First-principles data

Ag2Al2SnS6 [C2/m] / r²SCAN+SOC / VB spin splitting: 0.00 meV / valence-band linear Rashba/Dresselhaus spin-splitting coefficient: 0.00 eV Å / conduction-band spin splitting: 0.00 meV / spin-splitting coefficient α for conduction electrons: 0.00 eV Å
RbBiF6 [P42/mcm] / r²SCAN+SOC / VB spin splitting: 0.00 meV / valence-band linear Rashba/Dresselhaus spin-splitting coefficient: 0.00 eV Å / conduction-band spin splitting: 0.00 meV / spin-splitting coefficient α for conduction electrons: 0.00 eV Å
RbSO3F [No. 62] / r²SCAN+SOC / VB spin splitting: 0.00 meV / valence-band linear Rashba/Dresselhaus spin-splitting coefficient: 0.00 eV Å / conduction-band spin splitting: 0.00 meV / spin-splitting coefficient α for conduction electrons: 0.00 eV Å
BiO4N [No. 39] / r²SCAN+SOC / VB spin splitting: 0.00 meV / conduction-band spin splitting: 54 meV
WAc6O12 [No. 148] / r²SCAN+SOC / VB spin splitting: 0.00 meV / valence-band linear Rashba/Dresselhaus spin-splitting coefficient: 0.00 eV Å / conduction-band spin splitting: 0.00 meV / spin-splitting coefficient α for conduction electrons: 0.00 eV Å
AlS [No. 166] / r²SCAN+SOC / VB spin splitting: 0.00 meV / valence-band linear Rashba/Dresselhaus spin-splitting coefficient: 0.00 eV Å / conduction-band spin splitting: 0.00 meV / spin-splitting coefficient α for conduction electrons: 0.00 eV Å
WLi2O4-IV / r²SCAN+SOC / VB spin splitting: 0.00 meV / valence-band linear Rashba/Dresselhaus spin-splitting coefficient: 0.00 eV Å / conduction-band spin splitting: 0.00 meV / spin-splitting coefficient α for conduction electrons: 0.00 eV Å
BeCaF4 [No. 88] / r²SCAN+SOC / VB spin splitting: 0.00 meV / valence-band linear Rashba/Dresselhaus spin-splitting coefficient: 0.00 eV Å / conduction-band spin splitting: 0.00 meV / spin-splitting coefficient α for conduction electrons: 0.00 eV Å
K2ZnH4 [Pnma] / r²SCAN+SOC / VB spin splitting: 0.00 meV / valence-band linear Rashba/Dresselhaus spin-splitting coefficient: 0.00 eV Å / conduction-band spin splitting: 0.00 meV / spin-splitting coefficient α for conduction electrons: 0.00 eV Å
C20H16ClNO [No. 2] / r²SCAN+SOC / VB spin splitting: 0.00 meV / valence-band linear Rashba/Dresselhaus spin-splitting coefficient: 0.00 eV Å / conduction-band spin splitting: 0.00 meV / spin-splitting coefficient α for conduction electrons: 0.00 eV Å
Rb2TeI2Br4 [No. 87] / r²SCAN+SOC / VB spin splitting: 0.00 meV / valence-band linear Rashba/Dresselhaus spin-splitting coefficient: 0.00 eV Å / conduction-band spin splitting: 0.00 meV / spin-splitting coefficient α for conduction electrons: 0.00 eV Å
C29H32N4O4 [No. 82] / r²SCAN+SOC / VB spin splitting: 0.00 meV / conduction-band spin splitting: 0.00 meV